Calculated properties

Formula  Space group  Case  Functional  Remark  Result
TaTi3Si4C8  R3m  at 6 GPa  hybrid DFT (HSE06)  -  density of states within about 0.4 eV of the Fermi energy 0.125 states/eV per atom
Pt2S3Te  P-1  at 2 GPa  DFT-PBEsol  -  density of states within about 0.4 eV of the Fermi energy 0.268 states/eV per atom
La3In3ZrTe8  R-3m  on the lattice of Y3In3ZrTe8  AM05  -  density of states within about 0.4 eV of the Fermi energy 0.142 states/eV per atom
TaMo15  Pm-3m  -  r2SCAN+SOC  -  density of states within about 0.4 eV of the Fermi energy 0.560 states/eV per atom
C7H6N2S8  #5  -  r2SCAN+D3(BJ)  doubtful: a missing or small moment may come from starting with too little spin, or none  density of states within about 0.4 eV of the Fermi energy 0.119 states/eV per atom
HfFe4Al8  #139  under 2.5 GPa pressure  hybrid DFT (HSE06)  -  density of states within about 0.4 eV of the Fermi energy 0.306 states/eV per atom; spin polarization near EF -13.26 %; largest on-site spin moment 2.357 μ_B
ordered Pb2ZnSe2.5Te0.5  #164  -  DFT-PBEsol  -  density of states within about 0.4 eV of the Fermi energy 0.087 states/eV per atom; polycrystalline shear modulus in the Voigt-Reuss-Hill approximation 22.31 GPa; modulus of elasticity (Hill average) 59.38 GPa; elastic stiffness c11 79.18 GPa; elastic stiffness c12 47.94 GPa; elastic stiffness c13 45.39 GPa
In2TiTe3  P21/m  -  rev-vdW-DF2  -  density of states within about 0.4 eV of the Fermi energy 0.562 states/eV per atom
C14 TiCr2  P63/mmc  -2% biaxial strain in the (0001) plane  optB88-vdW  -  density of states within about 0.4 eV of the Fermi energy 0.856 states/eV per atom
Ba6Zn2HgIn3  #71  -  DFT-PBEsol  -  density of states within about 0.4 eV of the Fermi energy 0.721 states/eV per atom
Zr2PtSiGe  #87  keeping the Ti2PtSiGe lattice  DFT-PBEsol  -  density of states within about 0.4 eV of the Fermi energy 0.430 states/eV per atom
Ta2V2NbCr7Mo4  I-42m  -  DFT (r2SCAN)  -  density of states within about 0.4 eV of the Fermi energy 0.660 states/eV per atom
IrPdNi4Ge4Si2  #107  ε_biax = +0.8% in the (100) plane  hybrid DFT (HSE06)  -  density of states within about 0.4 eV of the Fermi energy 0.337 states/eV per atom; elastic strain energy 1.367 meV per atom; mean in-plane normal stress in the tension-positive convention 1.914 GPa
WCr2PtC  P4/mmm  +1% biaxial strain in the (001) plane, other dimensions held  DFT-PBEsol  -  density of states within about 0.4 eV of the Fermi energy 0.921 states/eV per atom; largest on-site spin moment 0.838 μ_B; elastic strain energy 4.881 meV per atom; mean in-plane normal stress in the tension-positive convention 6.238 GPa
UOsGa5  #123  ε_biax = +3% in the (100) plane  DFT (LDA)  -  density of states within about 0.4 eV of the Fermi energy 0.874 states/eV per atom; largest on-site spin moment 1.483 μ_B; elastic strain energy 24.58 meV per atom; mean in-plane normal stress in the tension-positive convention 7.088 GPa
Zr3VGa2C2  #164  -  DFT (r2SCAN)  -  density of states within about 0.4 eV of the Fermi energy 0.441 states/eV per atom
MoPt4S6Se4  P3m1  -  r2SCAN+rVV10  -  density of states within about 0.4 eV of the Fermi energy 0.222 states/eV per atom
Ta4W3Ru  #47  -  MS-B86bl  -  density of states within about 0.4 eV of the Fermi energy 0.495 states/eV per atom
Co3Si  Pm-3m  spins ferromagnetic  hybrid DFT (HSE06)  -  density of states within about 0.4 eV of the Fermi energy 0.285 states/eV per atom; spin polarization near EF -14.10 %; largest on-site spin moment 1.752 μ_B
ordered In0.5Ga0.5Bi  #160  -  DFT (r2SCAN)  -  density of states within about 0.4 eV of the Fermi energy 0.114 states/eV per atom
FeSi5  #140  -  DFT (r2SCAN)  -  density of states within about 0.4 eV of the Fermi energy 0.452 states/eV per atom; polycrystalline shear modulus in the Voigt-Reuss-Hill approximation 58.96 GPa; modulus of elasticity (Hill average) 156.1 GPa; elastic stiffness c11 274.2 GPa; elastic stiffness c12 74.33 GPa; elastic stiffness c13 69.86 GPa
V8CrMo3  #12  -  HSEsol  -  density of states within about 0.4 eV of the Fermi energy 0.862 states/eV per atom
Al8SiCN4S2  #38  uniaxial strain ε = -4.5% along [100]  DFT (LDA)  -  density of states within about 0.4 eV of the Fermi energy 0.125 states/eV per atom
TiMo3Ge8  #6  -  DFT (LDA)  -  density of states within about 0.4 eV of the Fermi energy 0.425 states/eV per atom
Sc4SiPS2  #66  -  optB88-vdW  -  density of states within about 0.4 eV of the Fermi energy 0.267 states/eV per atom
SnIn6Te10  #166  keeping the SnSb6Te10 lattice  rVV10  -  density of states within about 0.4 eV of the Fermi energy 0.430 states/eV per atom
ordered Sc2Ni3Sn0.5Ge1.5  #6  under 1.5 GPa pressure  DFT-PBEsol  -  density of states within about 0.4 eV of the Fermi energy 0.641 states/eV per atom
ScNi2Si3  #139  uniaxial strain ε = +3% along [100]  WC  -  density of states within about 0.4 eV of the Fermi energy 0.494 states/eV per atom
Sr4Ni3PdIn4  Pm  +2% biaxial strain in the (010) plane  DFT-PBEsol  -  density of states within about 0.4 eV of the Fermi energy 0.607 states/eV per atom; mean in-plane normal stress in the tension-positive convention 1.215 GPa
Sc5Sb3S  #193  -  SCAN+rVV10  -  density of states within about 0.4 eV of the Fermi energy 0.672 states/eV per atom
Ti2NbCo6Ni3  #160  ε_biax = +1% in the (11-20) plane  DFT-PBEsol  -  density of states within about 0.4 eV of the Fermi energy 1.153 states/eV per atom; elastic strain energy 3.112 meV per atom; mean in-plane normal stress in the tension-positive convention 4.299 GPa
RuIr3O8  Immm  -  DFT-PBEsol  -  density of states within about 0.4 eV of the Fermi energy 0.468 states/eV per atom